bare silver (111) substrate, band of the antisymmetric Ag-N stretch of N bonded to two Ag and two C (mixed with the torsion of CH3 bonded to N; skeletal bend at N bonded to two Ag and two C; one mode per cell) at the reacting site after the step SiMe3(NMe2) → SiMe3* + NMe2*, A$_{cell}$ = 1.2 nm² | rev-vdW-DF2 (remark: not checked against measurements; the product may have lower forms) | IR intensity per cell with the field normal to the surface 0.0 km/mol
step CH$_3$CH$_2$OH* + O* → CH$_3$CH$_2$O* + OH* on Mo(110) with a preadsorbed O coverage of 10.7 nm⁻², lateral cell area: 1.12 nm² | harmonic transition-state theory on r²SCAN+rVV10//rev-vdW-DF2 (remark: the same calculation in rev-vdW-DF2 missed its lab check on clean surfaces' barriers; the layer has a lower arrangement that the search missed; the layer rearranges into a higher form than its reference, and a lower one may exist) | log10 of the forward rate constant in s⁻¹ at 200 °C, per site at unit coverages 6.3 | log10 of the forward rate constant in s⁻¹ at 300 °C, per site at unit coverages 7.4 | log10 of the forward rate constant in s⁻¹ at 400 °C, per site at unit coverages 8.1 | base-10 logarithm of the per-site reverse rate constant in s⁻¹ at 300 °C and unit coverages 1.5
OH-terminated monoclinic HfO$_2$(001) (7.6 bridging OH nm⁻²), band of the O-H stretch of OH bonded to two Hf (2 modes per cell) at the reacting site after the step O-H* + O-HfCl3* → (O)2HfCl2* + HCl (earlier: HfCl4 binds at O-H and loses Cl as HCl; one surface proton had also moved), A$_{cell}$ = 1.1 nm² | DFT-PBEsol (remark: not checked against measurements; the product may have lower forms) | IR intensity per cell with the field normal to the surface 15 km/mol
α-cristobalite SiO2(101) with 4.9 single silanols per nm², reaction O-Si(SiCl3)Cl2* + H2O + NH3 → O-Si(SiCl3)Cl(OH)* + NH3·HCl (co-reactant's ligand exchange; following O-H* + Si2Cl6 → O-Si(SiCl3)Cl2* + HCl; the grafted Si is bonded to one O of the surface; SiCl3 = trichlorosilyl), 1.63 nm² cell | HSE06-D3(BJ)//r²SCAN+rVV10 with a ωB97M-V cluster correction (remark: r2SCAN+rVV10 missed its lab check on barriers) | activation energy from the adsorbed state 0.18 eV | ΔE‡ relative to separated reactants -1.04 eV | backward activation energy from the adsorbed product complex 1.13 eV
Al$_3$Os$_2$ (No. 139), freestanding NW (wire axis ∥ [100], D = 0.75 nm), 10-atom Al$_6$Os$_4$ repeat unit | DFT-r2SCAN | fractional coordination loss 1 − ⟨Z⟩/Z$_{bulk}$ of the ideal cut (neighbors within 3.2 Å) 34 % | share of atoms with fewer nearest neighbours than in the bulk (ideal cut) 90 %
Al at the Mo(110)/Ti(0001) coincidence interface, interfacial solute density of one atom per 1.05 nm², 15:14 surface cells in coincidence at 0.4°, titanium layer strained by 1.4% and -0.6% | RPBE (remark: the same calculation in r2SCAN missed its lab check; an idealized interface, with no sites tried inside the Ti; the partner has distorted; a lower, rearranged form isn't counted; may depend strongly on the coverage; the host has moments that may be an artifact) | ΔW$_{sep}$ per solute atom (Rice-Wang), solute on the Mo fracture surface, negative for embrittlement -0.37 eV
monoclinic ZrO$_2$, complex formed by a substitutional Nb impurity at the Zr site and the O vacancy ($\mathrm{Nb_{Zr}}$–$\mathrm{V_{O}}$), charge +2, spin 1/2, on the O site with 3 Zr at a mean 2.09 Å, about C1 symmetry, nucleus: O with 1 Nb at 1.93 Å and 2 Zr at 2.18 to 2.24 Å, 1.93 Å from the atom with the most spin | PBEsol on HSE06 geometries | ¹⁷O A$_{iso}$ 2.10 MHz | anisotropic part b of the ¹⁷O hyperfine interaction (A∥ = a$_{iso}$ + 2b) -2.73 MHz | site spin magnetisation (Voronoi-cell integration) 0.021 electrons
amorphous 1:3:6 indium-gallium-zinc oxide, Zn atom (neighbours O at 1.91, 1.93, 2.07 and 2.11 Å; nearest metal Zn at 2.88 Å; 6.22 Å from the defect) at an O vacancy holding one H (charge 0; as H on metal; the missing O was bonded to 1 In, 1 Ga and 2 Zn; nearest metals Ga at 1.9 Å, Zn at 2.0 Å, Zn at 2.3 Å, In at 2.8 Å and Ga at 3.6 Å) | HSE06 on r²SCAN geometries (remark: not checked against measurements; a learned potential made the glass; it may ionize in a larger cell; the isotropic part lacks core polarization; this form is never the stable one in HSE06) | ⁶⁷Zn isotropic hyperfine parameter A$_{iso}$ 26.8 MHz | ⁶⁷Zn hyperfine tensor eigenvalue closest to zero 25.0 MHz | intermediate-magnitude principal value of the ⁶⁷Zn hyperfine tensor 25.6 MHz | ⁶⁷Zn hyperfine principal value (largest in magnitude) 29.7 MHz